Computed values

Calculations on AlCoIrNb [P4mm] with SevenNet-0 (machine-learned potential) yield a softest optical mode frequency at q = 0 (negative if unstable) of 91.85 1/cm.